1. Ag2MgSnSTe3 in Cc, on the lattice of Ag2CdSnSTe3: HSE06 theoretical band gap 0.8 eV
2. Ni2In-type strontium difluoride, at a pressure of 12 GPa: PBEsol onset of strong absorption (10 per μm) 7.769 eV, reflectance at 589 nm 6.373 %, refractive index at 589 nm 1.675, extinction coefficient at 589 nm 0.000, refractive index at 193 nm 1.851, extinction coefficient at 193 nm 0.000 [measured: SrF2 (Fm-3m) at ambient pressure: refractive index = 1.438 (at 538 nm)]
3. monoclinic wolframite-type CuWO4 in P2/c: HSE06 (remark: not the ground state) formation energy -1.6 eV per atom [measured: CuWO4 (P-1): formation enthalpy = -1105 kJ/mol (298 K)]
4. Ge5MoRh4 in P4/mmm, No. 123: SCAN density of states within about 0.2 eV of the Fermi level 0.614 states/eV per atom
5. NiRuCu3 in Imm2, No. 44: r2SCAN density of states within about 0.2 eV of the Fermi level 0.858 states/eV per atom
6. HfZrSe2Te2 in P-3m1, No. 164: r2SCAN+rVV10 volume 28 Å³ per atom
7. TlIrS2 in P6_3/mmc, No. 194: WC (remark: doubtful: it includes the strain energy of another functional's geometry) formation energy -0.4 eV per atom
8. Sr2CPNIBr in Pm: HLE17 (remark: doubtful) hole mass (harmonic mean over directions) 1.919 m_e